{"formula": "orthorhombic Pt1 Si7 W4", "sg": "Amm2", "case": "at 4 GPa", "xc": "vdW-DF-cx", "density of states within about 0.4 eV of the Fermi level [states/eV per atom]": 0.423}
{"formula": "orthorhombic Al1 Fe2", "sg": "Cmmm", "xc": "PBEsol", "density of states within about 0.4 eV of the Fermi level [states/eV per atom]": 0.873, "largest spin moment on one atom [μB]": 1.831}